compound & space group & case & theory & remark & result & observed \\
\hline
Au$_9$RhY$_5$ & I4 & - & r2SCAN & - & minimum over directions of the r2SCAN phonon-limited resistivity ρ at room temperature 15.51 μΩ-cm; resistivity anisotropy ρ$_{max}$/ρ$_{min}$ (r2SCAN) 1.14; r2SCAN electron-phonon resistivity at 77 K in the Ziman approximation 3.53 μΩ-cm; temperature coefficient of resistivity (TCR) due to electron-phonon scattering at room temperature, calculated with r2SCAN 0.345 % per K; Drude momentum relaxation time at room temperature calculated with r²SCAN 19.2 fs; unscreened plasma frequency ω$_p$ from the r²SCAN functional 3.89 eV & - \\
W2Be5B4 & Fmmm & - & PBEsol & - & heat of formation 0.0 eV/atom & - \\
As$_4$CsCuHg$_5$Se$_8$Te$_4$ & I$\bar{4}$ & - & r²SCAN+rVV10 & - & volume per atom 30 A^3/atom & - \\
ScSe$_2$Tb & R$\bar{3}$m & (10$\bar{1}$4) facet & r2SCAN & - & E$_{vac}$ − E$_F$ 2.8 eV & - \\
TlSe-type InGaTe2 & I4/mcm & - & r2SCAN & - & volume per atom 31 A^3/atom & - \\
In$_4$O$_5$W & I4/m & - & r²SCAN+rVV10 & - & modulus of rigidity 54 GPa; Young's modulus (Y) 137 GPa & - \\
Br$_6$CsGe$_2$In & R3 & - & r²SCAN+rVV10 & - & heat of formation -0.9 eV/atom & - \\
As$_2$S$_2$Se & C2/m & - & r²SCAN+rVV10 & - & volume per atom 23 A^3/atom & - \\
AcLaO$_2$Te & Cmcm & (010) facet & r²SCAN+rVV10 & may be polar & surface energy per unit area 1.7 J/m2 & - \\
Zr3Be4Se & P-6m2 & spin-orbit: if heavy & phonons alone in r²SCAN, at 300 K & - & intrinsic (phonon-limited) resistivity ρ$_e$-ph at room temperature (r²SCAN plus SOC correction, if any) 37.06 μΩ-cm; conduction-electron mean free path at room temperature calculated with r2SCAN plus any correction for spin-orbit interaction 7.9 nm & - \\
GaIn$_2$O$_4$ & Fd$\bar{3}$m & - & r²SCAN+rVV10 & - & reflectance contrast between polarisations at 633 nm 0 points; mean imaginary relative permittivity ε″ due to interband transitions in the 800–2500 nm range 1.3; average 700–1350 nm optical absorption per particle volume for a small spherical nanoparticle in water 38.5 μm² per μm³; average 400–700 nm optical absorption per particle volume for a small spherical nanoparticle in water 14.2 μm² per μm³ & - \\
monazite-type CaO$_4$S & P2$_1$/c & - & r²SCAN+rVV10 & - & D$_{calc}$ 2.85 g/cm3; decomposition energy ΔE$_d$ (compound minus competing phases) 30 meV atom⁻¹; cohesive energy per atom 5.20 eV/atom & CaO4S (Cmcm): density = 3 g/cm³ (298 K), cohesive energy = 2887.8 kJ/mol (298 K, enthalpy of atomisation at 298.15 K) \\